Computed values

Formula & Symmetry & Functional & Cell volume per atom [Å^3/atom] \\
\hline
Mg$_6$S$_5$Se & C2/m & HSE06 & 18 \\
Mg$_2$SnZr & P4/nmm & r2SCAN & 23 \\